Compound & Space group & Case & experiment & Functional & Remark & Result \\
\hline
SrB₂PtO₆ & R3̄, #148 & - & - & HISS & - & computed widest band gap in the vicinity of the Fermi level 5.172 eV; computed energy of the lowest unoccupied state relative to the highest occupied state 5.172 eV \\
ZB indium(III) arsenide & - & Hf on the In site (Hf_In), 1-in-27 replacement & undoped InAs (zincblende, F-43m): band gap = 0.35 eV (298 K, direct) & r2SCAN & - & computed widest band gap in the vicinity of the Fermi level 0.231 eV; computed energy of the lowest unoccupied state relative to the highest occupied state 0.000 eV \\
Sr2LaInTe4 & P2/m & Se substituting for Te (next to 2 In, 1 La and 3 Sr), 1 in 16 & - & r2SCAN & - & computed widest band gap in the vicinity of the Fermi level 0.297 eV; computed energy of the lowest unoccupied state relative to the highest occupied state 0.297 eV \\
SrTa₄O₁₁ & P6₃22, #182 & Na on the Ta site (Na_Ta) (site 1 of 2), 1-in-8 replacement & - & LDA & - & computed widest band gap in the vicinity of the Fermi level 3.308 eV; computed energy of the lowest unoccupied state relative to the highest occupied state 0.000 eV \\
Mg₂Cd₂S₃Te & R3m, #160 & I on the Te site (I_Te), 1-in-4 replacement & - & r2SCAN & - & computed widest band gap in the vicinity of the Fermi level 1.551 eV; computed energy of the lowest unoccupied state relative to the highest occupied state 0.000 eV \\
Hf₅ZrN₄O₆ & Cm, #8 & F on the O site (F_O) (site 2 of 6), 8.33% F substitution & - & r2SCAN & - & computed widest band gap in the vicinity of the Fermi level 3.336 eV; computed energy of the lowest unoccupied state relative to the highest occupied state 0.000 eV \\
Ga₃AlPSb₃ & Amm2, #38 & - & - & TASK & - & computed widest band gap in the vicinity of the Fermi level 0.798 eV; computed energy of the lowest unoccupied state relative to the highest occupied state 0.798 eV \\
Cd₄HgZn₃Se₈ & Cm, #8 & neutral Se monovacancy (V_Se) (site 5 of 8), 32-atom simulation cell & - & r2SCAN & - & computed widest band gap in the vicinity of the Fermi level 1.145 eV; computed energy of the lowest unoccupied state relative to the highest occupied state 1.145 eV \\
In4AlP4As & Imm2 & Sn substituting for In (site 3 of 4), 1 in 12 & - & HSE06 & - & computed widest band gap in the vicinity of the Fermi level 1.252 eV; computed energy of the lowest unoccupied state relative to the highest occupied state 0.000 eV \\
chalcopyrite magnesium silicon phosphide & I4̄2d, #122 & Bi on the Si site (Bi_Si), 1-in-10 replacement & undoped MgSiP2 (chalcopyrite, I-42d): band gap = 2.03 eV (298 K, pseudodirect, E perpendicular to c, photoconductivity) & PBEsol & doubtful: the moment doesn't fit the electron count, so bands are partly filled on this k-mesh & computed widest band gap in the vicinity of the Fermi level 0.754 eV; computed energy of the lowest unoccupied state relative to the highest occupied state 0.000 eV \\
rhombohedral BiAlO₃ & - & In on the Al site (In_Al), 1-in-8 replacement & - & evGW0@r²SCAN & - & computed widest band gap in the vicinity of the Fermi level 3.998 eV; computed energy of the lowest unoccupied state relative to the highest occupied state 3.998 eV \\
LaBrI₂ & - & Se on the Br site (Se_Br) in a sheet, 1-in-8 replacement & - & HISS & doubtful & computed widest band gap in the vicinity of the Fermi level 2.129 eV \\